Simulation summary

PBEsol on r²SCAN geometries predicts that Cu(i) diffusion in WSi2 [I4/mmm] (remark: not checked against measurements; may not be converged with the cell's size) has a solution energy at the highest saddle point, relative to bulk Cu of 6.63 eV.

optB86b-vdW on r²SCAN geometries gives Ni(i) diffusion in TiB2 [P6/mmm] (remark: not checked against measurements; may not be converged with the cell's size) a solution energy at the highest saddle point, relative to bulk Ni of 7.22 eV.